First-principles data

Q: What does r2SCAN+rVV10 give for a T-phase (P42/nmc) Hf₀.₅Zr₀.₅O₂ (001) film with 6 layers of metal ions and vacuum on both sides (orientation given for a 3.6 Å × 3.6 Å × 5.2 Å cell, alternating hafnium and zirconium planes, biaxial strain ε = -1.5%, bare surfaces) (remark: not checked against measurements; it may have no barrier to the lower form; only metastable)?
A: The surface stress component parallel to the 4.99 Å lattice vector (positive = tensile) is 2.97 N/m, the surface stress perpendicular to the 4.99 Å cell edge (tensile positive) is 3.04 N/m and the absolute in-plane shear surface stress parallel to the 4.99 Å cell edge is 5.94 N/m.